First-principles data

We ran PBEsol on trigonal AlGa$_{2}$La (P-3m1, trigonal) and found that its formation energy is -0.48 eV/atom.

When tetragonal La$_{2}$P (I4$_{1}$/amd, tetragonal) is calculated with r2SCAN, the resistivity from phonons at 300 K (in the basal plane) is 61.30 μΩ cm, the resistivity from phonons at 300 K (along c) is 75.45 μΩ cm, the electron-phonon coupling constant λ is 0.530 and the electrons' mean free path at 300 K is 2.967 nm.

We ran HSE06 on tetragonal Hf$_{3}$InZn$_{2}$ (P4/mmm, tetragonal) and found that its volume is 19.2 Å³/atom.

We ran vdW-DF3-opt2 on tetragonal CsLiNaS$_{4}$Ta (I-4, tetragonal) and found that its calculated smallest direct gap is 2.520 eV.

We ran r2SCAN on monoclinic CdPdPt (C2/m, monoclinic) (in the PtPdIn lattice) and found that its lowest optical phonon at the zone centre (negative if imaginary) is 81.49 cm⁻¹.

When monoclinic ordered MoSSe$_{0.5}$Te$_{0.5}$ (Cm, monoclinic) is calculated with HSE06+D3(BJ), the volume is 18.5 Å³/atom.

When trigonal BaMg$_{2}$O$_{8}$P$_{2}$ (P-3, trigonal) is calculated with PBEsol, the bulk modulus is 74 GPa.

When cubic H$_{6}$LiLuRu (F-43m, cubic) is calculated with LDA, the mean electron effective mass is 0.63 m_e.

We ran PBEsol on tetragonal SbSeY$_{2}$ (P4/mmm, tetragonal) and found that its formation energy is -1.53 eV/atom.

When Hf3MoCN3 (Pm-3m) is calculated with WC, the net magnetic moment is 0.10 μB/atom.

We ran r2SCAN on rhombohedral AgPSr$_{2}$ (R-3m, rhombohedral) (remark: doubtful: two programs disagree under PBEsol) and found that its hole mass (harmonic mean over directions) is 0.848 m_e.

We ran N12 on SiN2 (Pa-3) (remark: without LO-TO splitting) and found that its highest zone-center phonon frequency is 1023 cm-1.

We ran MVS on trigonal K$_{3}$NbO$_{9}$Ta$_{2}$ (P-3m1, trigonal) and found that its mean electron effective mass is 0.44 m_e.

When monoclinic NNb$_{2}$Ta (C2/m, monoclinic) is calculated with r2SCAN (remark: without LO-TO splitting), the highest zone-center phonon frequency is 685 cm-1.

When monoclinic Cd$_{2}$PbRb$_{2}$S$_{4}$ (C2/m, monoclinic) is calculated with PBEsol, the lowest optical phonon at the zone centre (negative if imaginary) is 36.89 cm⁻¹, the mean electronic relative permittivity is 5.650 and the long-wavelength refractive index (mean over directions) is 2.377.

When rhombohedral AgGe$_{2}$InO$_{6}$ (R3, rhombohedral) is calculated with SCAN+rVV10 (remark: doubtful: it includes the strain energy of another functional's geometry), the formation energy is -1.48 eV/atom.